{"formula": "hexagonal ZrAu3", "sg": "P63/mmc", "xc": "r²SCAN", "enthalpy of formation [eV atom⁻¹]": -0.46}
{"formula": "monoclinic Ga2GeTe4", "sg": "C2/m", "xc": "r²SCAN", "enthalpy of formation [eV atom⁻¹]": -0.17}
{"formula": "monoclinic AgSn", "sg": "P2/m", "xc": "HSE", "remark": "doubtful: it includes the strain energy of another functional's geometry", "enthalpy of formation [eV atom⁻¹]": 0.13}
{"formula": "tetragonal Ta2MoIr", "sg": "P4/mmm", "xc": "r2SCAN+rVV10", "enthalpy of formation [eV atom⁻¹]": -0.42}
{"formula": "tetragonal KNa2CuO2", "sg": "I4/mmm", "xc": "RPA@r2SCAN", "enthalpy of formation [eV atom⁻¹]": -1.28}
{"formula": "orthorhombic KAgO2", "sg": "Cmcm", "xc": "MACE-MPA-0 (machine-learned potential)", "enthalpy of formation [eV atom⁻¹]": -0.82}
{"formula": "BaZnGa2Si", "sg": "I-4m2", "xc": "LDA", "enthalpy of formation [eV atom⁻¹]": -0.35}
{"formula": "orthorhombic Pt2PdAl", "sg": "Fmmm", "xc": "r2SCAN+SOC", "enthalpy of formation [eV atom⁻¹]": -0.69}
{"formula": "tetragonal CdAg2I4", "sg": "I-42m", "xc": "vdW-DF3-opt2", "enthalpy of formation [eV atom⁻¹]": -0.62}
{"formula": "orthorhombic YScPdAg", "sg": "Amm2", "xc": "r2SCAN+SOC", "enthalpy of formation [eV atom⁻¹]": -0.57}
{"formula": "tetragonal BeZn3S4", "sg": "P-4m2", "xc": "WC", "enthalpy of formation [eV atom⁻¹]": -0.88}
{"formula": "I-Cu2WS4", "sg": "I-42m", "xc": "SG4", "remark": "doubtful: it includes the strain energy of another functional's geometry", "enthalpy of formation [eV atom⁻¹]": -0.39}
{"formula": "cubic ZrRh2Cu", "sg": "Fm-3m", "xc": "r²SCAN", "enthalpy of formation [eV atom⁻¹]": -0.58}
{"formula": "tetragonal V4NbC4", "sg": "I4/m", "xc": "HSE", "enthalpy of formation [eV atom⁻¹]": -0.65}
{"formula": "rhombohedral CdAs2PbO6", "sg": "R3", "xc": "HSE", "enthalpy of formation [eV atom⁻¹]": -1.03}
{"formula": "monoclinic SrCa2PbTeSe3", "sg": "Pm", "xc": "GGA-PBEsol", "enthalpy of formation [eV atom⁻¹]": -1.56}